| Formula | Space group | System | Method | Result |
|---|---|---|---|---|
| Cd2SnGeP4 | I-4 | +3.6% biaxial strain in the (100) plane | MACE-MPA-0+D3(BJ) (machine-learned potential) | mean atomic volume 24.5 Å^3/atom |
| ZrTa5C6 | P-3m1 | - | DFT (r2SCAN) | a 3.181 Å; c 15.60 Å; ρ 12.98 g/cm³; average nearest-neighbor distance ⟨d<sub>NN</sub>⟩ 2.238 Å |
| In<sub>6</sub>PN<sub>4</sub>Sb | #156 | - | PET-MAD-S 1.6 (machine-learned potential) | formation enthalpy 0.00 eV per atom |
| intermetallic RuPt | #164 | - | DFT (r2SCAN) | ρλ perpendicular to the c-axis 4.285 10⁻¹⁶ Ω m²; ρλ along the c-axis 8.739 10⁻¹⁶ Ω m² |